Computed values

Cd3Pt4Li (space group #139) by r²SCAN => calculated bandgap 0.00 eV
RbKAg2Se2 (space group #164) by GGA-PBEsol => shear modulus (VRH average) 17.49 GPa, polycrystalline Young's modulus (Hill) 44.39 GPa, elastic stiffness constant C11 84.05 GPa, elastic stiffness constant C12 41.53 GPa, elastic stiffness constant C13 13.33 GPa, elastic stiffness constant C33 31.52 GPa
SrGa4Se7 (space group #15) by HSE => calculated bandgap 1.82 eV
half-Heusler LuNiSb (space group F-43m), at 8 GPa by PET-OMAD-S (machine-learned potential) (remark: without LO-TO splitting) => highest-frequency Γ mode without LO–TO splitting 211 cm⁻¹
MgLa2VO6 (space group #148) by PBEsol+SOC => net spin moment 0.10 μB per atom
dihafnium silicide (Hf2Si) (space group #140) by GGA-PBEsol (remark: without LO-TO splitting) => highest-frequency Γ mode without LO–TO splitting 351 cm⁻¹
Zn4S2SeTe (space group #6), uniaxially strained by +0.8% along [100] by r²SCAN+D3(BJ) => mean high-frequency relative permittivity 6.261, long-wavelength refractive index n∞ averaged over polarisation directions 2.502
Sc2InAlN4 (space group #12), uniaxially strained by -2.4% along [100] by GGA-PBEsol => lowest zone-center optical phonon frequency (negative if imaginary) 161.3 cm⁻¹